Ta3NbP4 (space group Pmm2, no. 25), neutral phosphorus vacancy (site 2 of 4), 32-atom supercell; r²SCAN; average outward displacement of the defect's nearest neighbors 0.029 Å; maximum change in position of a host atom 0.075 Å
Sn3C2Si7 (space group Cm, no. 8); PET-OMat-S (machine-learned potential); Debye characteristic temperature from elastic data 325.7 K
Sn2Si3Ge (space group P2_1, no. 4); GFN1-xTB (tight binding) (remark: doubtful: the cell and its end members may not have kept one structure); enthalpy of mixing ΔH_mix from the P21 end members SiGe and SnSi 17.03 meV atom⁻¹
Cu2HfSe3 (space group P-1, no. 2), phosphorus on the selenium site (next to 3 Cu and 3 Hf), 1 out of 12; PBEsol; energy of substitution 0.78 eV